Q: What does HSE06 give for CoS in R3m, no. 160?
A: The calculated bandgap is 0.00 eV.

Q: What does GW (G₀W₀@r2SCAN) give for LiAl3GeSb2 in Imm2, no. 44 (start: r²SCAN)?
A: The calculated bandgap is 1.33 eV.